HgCd2S3 (space group Cc), Ag on Cd's site by the study of a defect in HSE06 (with r²SCAN+rVV10's lattice and size correction) => EC − ED (HSE06) 1.22 eV, defect acceptor ionization energy EA − EV calculated with HSE06 0.40 eV, ionisation energy of the defect's deepest level with respect to the nearer band edge (HSE06) 0.40 eV
In4CdSb4Se (space group R3m, No. 160), hydrogen interstitial (H_{i}) by a hydrogen-like model (on r²SCAN+rVV10's band mass) (remark: a hydrogen-like estimate) => EC − ED (HSE06) 0.00 eV, ionisation energy of the defect's deepest level with respect to the nearer band edge (HSE06) 0.00 eV
Ta3Bi7O18 (space group C2/m, No. 12), niobium dopant on a bismuth site (NbBi) by the study of a defect in HSE06 (with r²SCAN's lattice and size correction) => EC − ED (HSE06) 1.15 eV, ionisation energy of the defect's deepest level with respect to the nearer band edge (HSE06) 1.15 eV
2H-SiC, chromium dopant on a silicon site (CrSi) by the study of a defect in HSE06 (with r²SCAN's lattice and size correction) => EC − ED (HSE06) 3.16 eV, defect acceptor ionization energy EA − EV calculated with HSE06 2.29 eV, ionisation energy of the defect's deepest level with respect to the nearer band edge (HSE06) 0.87 eV
chalcopyrite ZnGeSb2, gallium dopant on a zinc site (GaZn) by a hydrogen-like model (on r²SCAN's band mass) (remark: a hydrogen-like estimate) => EC − ED (HSE06) 0.00 eV, ionisation energy of the defect's deepest level with respect to the nearer band edge (HSE06) 0.00 eV
HfZrO4 (space group P-1), W on Zr's site by the study of a defect in HSE06 (with r²SCAN's lattice and size correction) => EC − ED (HSE06) 2.09 eV, defect acceptor ionization energy EA − EV calculated with HSE06 5.10 eV, ionisation energy of the defect's deepest level with respect to the nearer band edge (HSE06) 2.65 eV
Bi2Se3 (space group R-3m, No. 166), iodine dopant on a selenium site (ISe) by a hydrogen-like model (on r²SCAN+rVV10's band mass) (remark: a hydrogen-like estimate) => EC − ED (HSE06) 0.00 eV, ionisation energy of the defect's deepest level with respect to the nearer band edge (HSE06) 0.00 eV
In2SbAs (space group P-4m2), Ge on In's site by a hydrogen-like model (on r²SCAN+rVV10's band mass) (remark: a hydrogen-like estimate) => EC − ED (HSE06) 0.00 eV, ionisation energy of the defect's deepest level with respect to the nearer band edge (HSE06) 0.00 eV